harmonic transition-state theory on RPBE//rev-vdW-DF2 predicts that the reaction Ir(MeCp)(cod)* → Ir(cyclo[CCH2CH2CHCHCH2CH2CH])(MeCp)* + H* on Ir(211) precovered with 7.7 O per nm² (1.82 nm² cell, cod: 1,5-cyclooctadiene) (remark: may be too fast, as any rise to the separated fragments isn't counted) has a log10(s_r) at 300 °C, with s_r the reactive sticking coefficient without blocking by the layer of -48.3.

harmonic transition-state theory on RPBE//rev-vdW-DF2 predicts that the reaction SiH3CH3* → SiH2CH3* + H* on Si-terminated PtSi(011) (axes b < a < c) precovered with 4.4 PF3 per nm² (slab area 1.58 × 10⁻¹⁴ cm² per cell) (remark: the layer has a lower arrangement that the search missed; counts from the reactant's rearranged layer; the search may have missed a lower arrangement of the layer; any barrier to entering the layer is left out) has a log10(s_r) at 300 °C, with s_r the reactive sticking coefficient without blocking by the layer of -14.3.

harmonic transition-state theory on r2SCAN+rVV10//rev-vdW-DF2 gives the reaction Si3H8* → SiH3SiHSiH3* + H* on Si-terminated Mo3Si(110) precovered with 3.7 N(CH3)2 per nm² (1.35 nm² cell) (remark: the same calculation in rev-vdW-DF2 missed its lab check on clean surfaces' barriers; the layer rearranges into a higher form than its reference, and a lower one may exist; the search may have missed a lower arrangement of the layer) a log10(s_r) at 300 °C, with s_r the reactive sticking coefficient without blocking by the layer of 0.0.

harmonic transition-state theory on RPBE//rev-vdW-DF2 gives HCOOH* → CHOH* + O* on Ru(0001) with 1.3 chd per nm² (1.59 nm² cell, chd: 1,3-cyclohexadiene) (remark: the search may have missed a lower arrangement of the layer; any barrier to entering the layer is left out) a log10(s_r) at 300 °C, with s_r the reactive sticking coefficient without blocking by the layer of -12.3.

harmonic transition-state theory on optB88-vdW//rev-vdW-DF2 gives the reaction TiCpCl3* → Ti(cyclo[CCHCHCHCH])Cl3* + H* on Al-terminated γ-TiAl(110) precovered with 7.3 Cl per nm² (slab area 1.37 × 10⁻¹⁴ cm² per cell) (remark: the same calculation in rev-vdW-DF2 missed its lab check on clean surfaces' barriers; the surface itself rearranges; counts from the reactant's rearranged layer; the top may be too high, as its layer is in a higher form than the reactant's; the search may have missed a lower arrangement of the layer; may include a further rebuilding of the surface; the layer is metastable; any barrier to entering the layer is left out; may be too fast, as any rise to the separated fragments isn't counted) a log10(s_r) at 300 °C, with s_r the reactive sticking coefficient without blocking by the layer of -5.2.

harmonic transition-state theory on r2SCAN+rVV10//rev-vdW-DF2 gives the reaction WF6* → WF5* + F* on Si-terminated tetragonal WSi2(112) precovered with 14.5 F per nm² (1.24 nm² cell) (remark: the same calculation in rev-vdW-DF2 missed its lab check on clean surfaces' barriers; the barrier may be too high, as the path starts above the reactants' lowest state; the surface itself rearranges; counts from the reactant's rearranged layer; the top may be too high, as its layer is in a higher form than the reactant's; may include a further rebuilding of the surface; no saddle, and the path may rise further; may be too fast, as any rise to the separated fragments isn't counted) a log10(s_r) at 300 °C, with s_r the reactive sticking coefficient without blocking by the layer of -9.8.

harmonic transition-state theory on RPBE//rev-vdW-DF2 gives the surface reaction MoCl₅_ads → MoCl₄_ads + Cl_ads on Mo(321) with 7.2 × 10¹⁴ cm⁻² of preadsorbed Cl (slab area 1.11 × 10⁻¹⁴ cm² per cell) (remark: the barrier may be too high, as the path starts above the reactants' lowest state; the layer rearranges into a higher form than its reference, and a lower one may exist; any barrier to entering the layer is left out; no saddle was found on the path) a log10(s_r) at 300 °C, with s_r the reactive sticking coefficient without blocking by the layer of -15.8.

harmonic transition-state theory on rev-vdW-DF2 gives the reaction SiH₂Cl₂* → SiHCl₂* + H* on Si-terminated IrSi(011) (axes b < a < c) precovered with 19.1 Ir per nm² (slab area 1.57 × 10⁻¹⁴ cm² per cell) (remark: this method missed its lab check on clean surfaces' barriers; the saddle is mainly another motion than the bond's breaking) a reactive sticking coefficient at 300 °C (log10) of 0.0.

harmonic transition-state theory on rev-vdW-DF2 gives the reaction Ti(CH3)2Cp2* → Ti(CH3)Cp2* + CH3* on Si-terminated C54-TiSi2(111) precovered with 17.6 Ti per nm² (slab area 1.82 × 10⁻¹⁴ cm² per cell) (remark: this method missed its lab check on clean surfaces' barriers; the program warned about an electronic state; a lower path, on which other bonds change too, may exist; only an estimate, as no saddle converged; may be too fast, as any rise to the separated fragments isn't counted) a reactive sticking coefficient at 300 °C (log10) of 0.0.

harmonic transition-state theory on RPBE//rev-vdW-DF2 gives the reaction Ru(acac)2(CO)2* → Ru(acac)(CO)2* + acac* on Al-terminated RuAl(100) precovered with 2.5 CH3 per nm² (1.61 nm² cell, acac: acetylacetonate) (remark: any barrier to entering the layer is left out; may be too fast, as any rise to the separated fragments isn't counted) a log10(s_r) at 300 °C, with s_r the reactive sticking coefficient without blocking by the layer of -0.4.

harmonic transition-state theory on optB88-vdW//rev-vdW-DF2 gives the reaction Ni(tmeda)Cl2* → Ni(tmeda)Cl* + Cl* on Ni/Si-terminated NiSi(111) precovered with 2.6 H per nm² (1.54 nm² cell, tmeda: tetramethylethylenediamine) (remark: the same calculation in rev-vdW-DF2 missed its lab check on clean surfaces' barriers; any barrier to entering the layer is left out; may be too fast, as any rise to the separated fragments isn't counted) a log10(s_r) at 300 °C, with s_r the reactive sticking coefficient without blocking by the layer of 0.0.

harmonic transition-state theory on optB88-vdW//rev-vdW-DF2 gives the reaction SiH3CH3* → CH3* + SiH3* on Si-terminated CoSi2(111) precovered with 2.7 Me-amd per nm² (1.49 nm² cell, Me-amd: N,N'-dimethylacetamidinate) (remark: the same calculation in rev-vdW-DF2 missed its lab check on clean surfaces' barriers; the layer has a lower arrangement that the search missed; counts from the reactant's rearranged layer; the top may be too high, as its layer is in a higher form than the reactant's; the barrier may be too low, as DFT didn't follow the whole path) a log10(s_r) at 300 °C, with s_r the reactive sticking coefficient without blocking by the layer of -16.1.

harmonic transition-state theory on optB88-vdW//rev-vdW-DF2 predicts that the reaction AlH3(N(CH3)3)* → AlH2(N(CH3)3)* + H* on Al-terminated Al3Ti(110) precovered with 17.9 Ti per nm² (slab area 1.4 × 10⁻¹⁴ cm² per cell) (remark: the same calculation in rev-vdW-DF2 missed its lab check on clean surfaces' barriers; the surface itself rearranges; the program warned about an electronic state; may be too fast, as any rise to the separated fragments isn't counted) has a reactive sticking coefficient at 300 °C (log10) of 0.0.

harmonic transition-state theory on r2SCAN+rVV10//rev-vdW-DF2 gives the reaction SiH3N(CH3)2* → SiH2N(CH3)2* + H* on Si-terminated NbSi2(10-12) precovered with 3.9 CH3O per nm² (1.53 nm² cell) (remark: the same calculation in rev-vdW-DF2 missed its lab check on clean surfaces' barriers; the layer rearranges into a higher form than its reference, and a lower one may exist; may be too fast, as any rise to the separated fragments isn't counted) a log10(s_r) at 300 °C, with s_r the reactive sticking coefficient without blocking by the layer of 0.0.

harmonic transition-state theory on optB88-vdW//rev-vdW-DF2 predicts that the SiH₃Cl* → SiH₂Cl* + H* step on Si-terminated NiSi₂(111) at a CO precoverage of 7.8 nm⁻² (slab area 1.15 × 10⁻¹⁴ cm² per cell) (remark: the same calculation in rev-vdW-DF2 missed its lab check on clean surfaces' barriers; the layer has a lower arrangement that the search missed; the surface itself rearranges; counts from the reactant's rearranged layer; the layer is metastable) has a log10(s_r) at 300 °C, with s_r the reactive sticking coefficient without blocking by the layer of -8.3.

harmonic transition-state theory on r2SCAN+rVV10//rev-vdW-DF2 gives cleavage of SiHCl₃* into SiHCl₂* + Cl* on a tetragonal MoSi₂(112) slab terminated by Si and pre-covered by 4.0 PF₃ per nm² (slab area 1.24 × 10⁻¹⁴ cm² per cell) (remark: the same calculation in rev-vdW-DF2 missed its lab check on clean surfaces' barriers; the layer has a lower arrangement that the search missed; the search may have missed a lower arrangement of the layer; any barrier to entering the layer is left out; only an estimate, as no saddle converged) a log10(s_r) at 300 °C, with s_r the reactive sticking coefficient without blocking by the layer of -6.6.

harmonic transition-state theory on r2SCAN+rVV10//rev-vdW-DF2 predicts that the reaction Zn(C2H5)2* → Zn(C2H5)* + C2H5* on Rh(111) precovered with 5.0 C2H5 per nm² (1.01 nm² cell) (remark: the same calculation in rev-vdW-DF2 missed its lab check on clean surfaces' barriers; the saddle has no imaginary mode on a rigid slab; getting through the layer probably has a higher barrier; the saddle is mainly another motion than the bond's breaking; the slab's lower magnetic state isn't used; may be too fast, as any rise to the separated fragments isn't counted) has a log10(s_r) at 300 °C, with s_r the reactive sticking coefficient without blocking by the layer of 0.0.

harmonic transition-state theory on optB88-vdW//rev-vdW-DF2 predicts that the reaction Al(CH3)3* → Al(CH3)2* + CH3* on Al-terminated Al3Ta(110) precovered with 7.2 Br per nm² (1.4 nm² cell) (remark: the same calculation in rev-vdW-DF2 missed its lab check on clean surfaces' barriers; the layer has a lower arrangement that the search missed; the surface itself rearranges; counts from the reactant's rearranged layer; may include a further rebuilding of the surface; any barrier to entering the layer is left out) has a log10(s_r) at 300 °C, with s_r the reactive sticking coefficient without blocking by the layer of -5.2.

harmonic transition-state theory on rev-vdW-DF2 gives the reaction SiCl4* → SiCl3* + Cl* on Si-terminated MnP-type RhSi(011) (axes b < a < c) precovered with 3.8 CH2CHCH2 per nm² (slab area 1.58 × 10⁻¹⁴ cm² per cell) (remark: this method missed its lab check on clean surfaces' barriers; counts from the reactant's rearranged layer; the top may be too high, as its layer is in a higher form than the reactant's; the barrier may be too low, as DFT didn't follow the whole path; may be too fast, as any rise to the separated fragments isn't counted) a log10(s_r) at 300 °C, with s_r the reactive sticking coefficient without blocking by the layer of -17.0.

harmonic transition-state theory on r2SCAN+rVV10//rev-vdW-DF2 gives the reaction Co(iPr-dad)2* → Co(CH3CH(CH3)NCHCNCH(CH3)CH3)(iPr-dad)* + H* on Co/Si-terminated CoSi(100) precovered with 14.1 Si per nm² (1.56 nm² cell, iPr-dad: 1,4-diisopropyl-1,4-diazabutadiene) (remark: the same calculation in rev-vdW-DF2 missed its lab check on clean surfaces' barriers; the surface itself rearranges; the slab's lower magnetic state isn't used; may be too fast, as any rise to the separated fragments isn't counted) a reactive sticking coefficient at 300 °C (log10) of -4.1.

harmonic transition-state theory on optB88-vdW//rev-vdW-DF2 predicts that the reaction AlH(CH3)2* → AlH(CH3)* + CH3* on Al/Rh-terminated RhAl(110) precovered with 15.8 Rh per nm² (1.01 nm² cell) (remark: the same calculation in rev-vdW-DF2 missed its lab check on clean surfaces' barriers; the barrier may be far too high, as the top wasn't joined to the reactant; no saddle, as the path falls straight to the products) has a reactive sticking coefficient at 300 °C (log10) of 0.0.

harmonic transition-state theory on RPBE//rev-vdW-DF2 gives the reaction SiH3N(CH3)2* → N(CH3)2* + SiH3* on Si-terminated TaSi2(10-12) precovered with 3.9 N(CH3)2 per nm² (slab area 1.53 × 10⁻¹⁴ cm² per cell) (remark: the barrier may be far too high, as the path may not begin at the reactant's lowest pose; the layer rearranges into a higher form than its reference, and a lower one may exist; a lower path, on which other bonds change too, may exist; may be too fast, as any rise to the separated fragments isn't counted) a log10(s_r) at 300 °C, with s_r the reactive sticking coefficient without blocking by the layer of -26.4.

harmonic transition-state theory on r2SCAN+rVV10//rev-vdW-DF2 predicts that the transfer of one iodine atom from AlI₃* to the surface, leaving AlI₂*, on Cl-modified Al₃Sc(111) (Al/Sc-terminated, 8.6 preadsorbed Cl/nm²) (slab area 1.16 × 10⁻¹⁴ cm² per cell) (remark: the same calculation in rev-vdW-DF2 missed its lab check on clean surfaces' barriers; the saddle has no imaginary mode on a rigid slab; any barrier to entering the layer is left out; may be too fast, as any rise to the separated fragments isn't counted) has a log10(s_r) at 300 °C, with s_r the reactive sticking coefficient without blocking by the layer of -7.6.